Nb2V3Ga (space group R-3m, no. 166) by DFT (r2SCAN) -> electron group velocity at the Fermi surface 2.29 10⁵ m/s
Y3Au2 (space group P4/mbm, no. 127) by DFT (r2SCAN) -> crystal density 8.66 g cm⁻³, energy above the convex hull of competing phases 47 meV atom⁻¹, atomisation energy per atom 4.60 eV per atom, DOS at the Fermi level 1.30 per eV per atom
ordered Sn0.5Ge0.5ClF (space group P21, no. 4) by r²SCAN+rVV10 -> formation energy -1.72 eV per atom
Nd3ThN4 (space group Pm-3m, no. 221) by r²SCAN+rVV10 -> formation energy -1.74 eV per atom
SeSBr2 (space group Cc) by r²SCAN+rVV10 -> volume 29.3 Å^3/atom
LiBa(CO3)F (space group P-6, no. 174) by DFT (r2SCAN) -> crystal density 4.07 g cm⁻³, energy above the convex hull of competing phases 44 meV atom⁻¹, atomisation energy per atom 5.56 eV per atom
Rb2CaSnO4 (space group P21/m, no. 11), temperature: 300 by Boltzmann equation in r²SCAN -> mean relative phonon linewidth at 300 K (BTE, r2SCAN) 9.0 %
Sr(ClO2)2 (space group Amm2, no. 38) by DFT (r2SCAN) (remark: without LO-TO splitting) -> maximum zone-center phonon frequency (no LO-TO splitting) 862 cm-1